Computed values

According to r²SCAN+rVV10, monoclinic NiRa₂Sb₂ (C2/m, monoclinic) has an average volume per atom of 34 Å^3/atom.